Computed values

Within DFT-LDA, the anatase polymorph of TiO2 with 3 Ga and 3 Ta incorporated substitutionally at Ti sites for every 8 formula units (one quasi-random cell, stress-free, space group P1, the ideal anatase cell's axes a ≤ b) (remark: the same calculation in r2SCAN+rVV10 missed its lab check) is found to have a soft-mode frequency along a of 519 cm-1, a soft-mode frequency along b of 228 cm-1, a soft-mode frequency along c of 441 cm-1, a soft-mode share of the ionic permittivity along a of 0.17, a soft-mode share of the ionic permittivity along b of 0.11 and a soft-mode share of the ionic permittivity along c of 0.17.